DFT results

Ag_2 adsorbed on TMS-functionalized α-cristobalite SiO₂(101) (2.4 O-TMS and 2.4 OH groups per nm²), adsorbed without reacting with the surface by rev-vdW-DF2 (remark: the same calculation in r2SCAN+rVV10 missed its lab check; may include a change of the surface itself; an atom lies within the surface; the flat form isn't level) => energy of the heaped or upright form less the flat-lying form -0.01 eV
6-atom Au cluster on bare CoSi₂(111), ending in a Si-Co-Si trilayer, adsorbed without reacting with the surface by RPBE (remark: the same calculation in r2SCAN+rVV10 missed its lab check; the heaped form may be barely stable, or a saddle) => energy of the heaped or upright form less the flat-lying form 0.07 eV
Al_2 cluster supported on bare rutile TiO₂(110), adsorbed without reacting with the surface by DFT-PBEsol (remark: the same calculation in r2SCAN+rVV10 missed its lab check; an atom lies within the surface; the lowest form lies wholly beneath the top layer; the two forms lie at unlike depths, so it's no preference of shape; depends on the slab's thickness) => energy of the heaped or upright form less the flat-lying form 3.87 eV
6-atom Zn nanocluster on Ru(0001) with O occupying 25% of the hcp hollows in a (2×2) superstructure, adsorbed without reacting with the surface by RPBE (remark: the same calculation in r2SCAN+rVV10 missed its lab check; a larger cell may hold a lower, longer shape; rests on an intact structure that is metastable against reacting with the surface) => energy of the heaped or upright form less the flat-lying form 0.42 eV